Computed values

monoclinic zirconium titanium tin telluride ZrTi₂SnTe₈ (P2/m, #10), nanosheet, 1-layer slab / DFT-LDA / work function 5.2 eV